[r²SCAN] tetragonal Ni1 O4 Sr2 (space group I4/mmm, No. 139): electronic DOS in a window of about ±0.4 eV centered on the Fermi energy = 0.774 states/eV per atom, spin polarization around the Fermi energy = -21.93 %, maximum atom-resolved spin moment = 0.503 μB
[LDA+U+SOC] 1T-Li2NiO2, (0001) surface, 4.9 Å film (remark: doubtful: it includes the strain energy of another functional's geometry): surface formation energy = 0.57 J/m2